Computed values

compound	case	functional	remark	result
ferroelectric Pca2_1 Hf0.5Zr0.5O2(001) film sandwiched between W(110) electrodes under short-circuit conditions	8 cation planes thick, ordered alloy, bcc W strained to fit the film, abrupt single-domain model, polarization counted from cubic fluorite, with 1/2 N added for each outermost cation at its top interface, polarized toward the top interface, at the interface that the polarization points toward	r²SCAN+rVV10	not checked against measurements	number of contacts from film Hf to electrode W, normalized by interface area 15.1 per nm²; minimum Hf(film)–W(electrode) interatomic distance d_min 2.87 Å; average Hf(film)–W(electrode) contact distance 3.39 Å; number of contacts from film Zr to electrode W, normalized by interface area 16.4 per nm²; minimum Zr(film)–W(electrode) interatomic distance d_min 2.89 Å; average Zr(film)–W(electrode) contact distance 3.36 Å
MFM capacitor at 0 V (ferroelectric: Pca21 HfO2 (001), both electrodes: Si-terminated WSi2 (001))	8 cation planes thick, tetragonal WSi2 strained to fit the film, abrupt single-domain model, polarization counted from cubic fluorite, at the interface that the polarization points toward	r²SCAN+rVV10	not checked against measurements; the film reconstructed here	number of contacts from film Hf to electrode W, normalized by interface area 7.6 per nm²; minimum Hf(film)–W(electrode) interatomic distance d_min 3.44 Å; average Hf(film)–W(electrode) contact distance 3.79 Å